Calculated properties

- Li$_{2}$GeN$_{2}$ in I4/mmm, no. 139: DFT-r2SCAN electron effective mass 0.46 electron masses